{"formula": "PbCl2", "case": "sheet", "xc": "DFT-PBE", "electron effective mass [electron masses]": 0.43}
{"formula": "Al2B3N4P", "sg": "Imm2, orthorhombic", "case": "+3.38% shear, axes [001] and [100]", "xc": "revTPSS", "electron effective mass [electron masses]": 0.50}
{"formula": "HfZrS2Se2", "sg": "Cm, monoclinic", "case": "+1.5% uniaxial strain parallel to [001]", "xc": "DFT-PBE", "remark": "doubtful", "electron effective mass [electron masses]": 0.49}
{"formula": "TaSb2VO10", "sg": "Amm2, orthorhombic", "xc": "DFT-PBEsol", "electron effective mass [electron masses]": 0.48}
{"formula": "GeSi6", "sg": "R3m", "case": "+1% biaxial strain in the (0001) plane", "xc": "TPSS", "electron effective mass [electron masses]": 0.27}
{"formula": "AgCuAl2Se4", "sg": "I-4, tetragonal", "xc": "DFT-PBEsol", "electron effective mass [electron masses]": 0.11}
{"formula": "In5PS4Cl2", "sg": "Amm2", "xc": "DFT-r2SCAN", "remark": "doubtful", "electron effective mass [electron masses]": 0.79}
{"formula": "Ga4Te2SeS", "sg": "Pm, monoclinic", "xc": "DFT (LDA)", "electron effective mass [electron masses]": 0.30}